Calculations on CsK2TcO4 (space group I-42m) with r²SCAN yield an electron effective mass of 1.80 mₑ.

With r²SCAN, we obtain for Li2Ag4InGa (space group P4/mmm) a silver 4d occupation number per atom of 9.8, a DOS-weighted average of E − E_F over occupied Ag 4d states of -5.16 eV, an indium 5s occupation number per atom of 1.4, a DOS-weighted average of E − E_F over occupied In 5s states of -5.95 eV, an indium 5p occupation number per atom of 2.8 and a DOS-weighted average of E − E_F over occupied In 5p states of -2.61 eV.

Calculations on MgPtZn2 (space group I4/mmm) with r²SCAN yield a rigidity modulus of 52.3 GPa, a tensile modulus of 138 GPa, a Poisson coefficient of 0.32, a ρ_calc of 9.90 g/cm³, a B of 125 GPa and a universal anisotropy index A^U of 2.4.

Calculations on CrAgAl2 (space group P4/mmm) with r²SCAN yield an ε″ (interband, 0.5 eV) of 62, an ε″ (interband, 0.75 eV) of 56, an ε″ (interband, 1 eV) of 37, an ε″ (interband, 1.25 eV) of 21, an ε″ (interband, 1.5 eV) of 16 and an ε″ (interband, 2 eV) of 20.